First-principles data

optB88-vdW on rev-vdW-DF2 geometries gives an ordered monolayer of the phosphonic acid C8H19O3P (R-PO(OH)2 → RPO3H* + H*, R = octyl, H* on a surface anion) on clean rutile SnO2(110) (2.33 × 10¹⁴ molecules/cm², 1 per cell) (remark: not checked against measurements; sensitive to the slab's thickness; protons moved, so the layer isn't quite the equation's product) a reaction energy per molecule relative to the uncoated surface and gas-phase molecules (negative = favorable) of -4.58 eV.

rev-vdW-DF2 predicts that an ordered monolayer of the amine C6H7N (R-NH2 → RNH2*, R = phenyl) on bare monoclinic ZrO2(-111) (2.25 molecules per nm², 1 per cell) (remark: not checked against measurements) has a reaction energy per molecule relative to the uncoated surface and gas-phase molecules (negative = favorable) of -1.54 eV and an area-normalized reaction energy with respect to the uncoated substrate and the vapor (negative values favorable) of -3.5 eV/nm².

BEEF-vdW on rev-vdW-DF2 geometries gives an ordered monolayer of the carboxylic acid C5H10O2 (R-COOH → RCOO* + ½ H2, R = butyl) on bare (10-10)-oriented ruthenium surface (4.36 × 10¹⁴ molecules/cm², 1 per cell) (remark: not checked against measurements) a reaction energy per molecule relative to the uncoated surface and gas-phase molecules (negative = favorable) of -1.77 eV and a substrate workfunction (WF) before SAM deposition of 4.97 eV.

r2SCAN+rVV10 on rev-vdW-DF2 geometries gives an ordered monolayer of the carboxylic acid C5H10O2 (R-COOH → RCOO* + ½ H2, R = butyl) on bare θ-TaN(0001), ending in Ta (5.38 × 10¹⁴ molecules/cm², 2 per cell) (remark: not checked against measurements; the uncoated surface has a lower, rebuilt form; a carboxylate has bent over, and binds through its carbon too) a reaction energy per molecule relative to the uncoated surface and gas-phase molecules (negative = favorable) of -3.15 eV.